Simulation summary

When Pu₂Fe (P-62m) is calculated with PBEsol (remark: doubtful), the magnetization M is 3.10 Bohr magnetons per atom.